Simulation summary

GGA-PBEsol predicts that paratellurite (tellurium dioxide) (-3.6% uniaxial strain parallel to [110]) has an E(ε) − E(0) of 8.388 meV/atom and a uniaxial tensile stress (negative in compression) of -5.091 GPa.
GGA-PBEsol predicts that spinel CdRh<sub>2</sub>O<sub>4</sub> has a volume per atom of 12.1 Å3/atom.
GGA-PBEsol predicts that trigonal W-Mo-Al compound WMoAl<sub>10</sub> in P312 (ε<sub>biax</sub> = +2% in the (0001) plane) has a DOS within ~0.4 eV of E<sub>F</sub> of 0.206 states/eV per atom, an E(ε) − E(0) of 10.11 meV/atom and an average in-plane normal stress (+ tensile, − compressive) of 5.165 GPa.
GGA-PBE gives W2Mo5N7 in P-6m2 (-1.5% biaxial strain in the (0001) plane) a strain perpendicular to the (0001) plane of 1.021 %.
r²SCAN predicts that monoclinic Ga<sub>2</sub>AlSb<sub>3</sub> (gallium aluminum antimonide) in Pm (+2% uniaxial strain parallel to [001]) has a lattice constant a of 7.501 Å, a unit-cell edge length b of 4.339 Å, a length of lattice vector c of 10.86 Å, a ρ<sub>calc</sub> of 4.995 g/cc, a mean NN distance of 2.667 Å and a minimum first-shell distance around Sb of 2.664 Å.
r²SCAN gives monoclinic ZrTa<sub>4</sub>C<sub>5</sub> (zirconium tantalum carbide) in C2/m ((001)-plane biaxial strain: +2.4%, cell clamped out of plane) (remark: doubtful) an E(ε) − E(0) of 30.65 meV/atom.
MACE-MPA-0 (machine-learned potential) gives rhombohedral N3 O12 Rb1 Sn2 in R-3 (remark: without LO-TO splitting) an ω<sub>max</sub>(Γ) of 889 1/cm.
DFT-LDA gives orthorhombic Ge1 O4 Si1 in Cmmm a computed minimum direct band gap of 3.347 eV.